First-principles data

| Crystal | Space group | Method | Heat of formation [eV atom⁻¹] | experimental value |
|---|---|---|---|---|
| Zr₃C₂Sb | P6₃/mmc, No. 194 | DFT-r2SCAN | -0.95 | - |
| Nb2C | Fd-3m | DFT-r2SCAN | -0.46 | Nb2C (phase not stated): formation enthalpy -186.3 kJ/mol (298 K) |
| GdB₂O₄F | P2₁/c, No. 14 | DFT-r2SCAN | -3.13 | - |
| Bi₅GaCd₂ | Cm, No. 8 | DFT-PBEsol | 0.08 | - |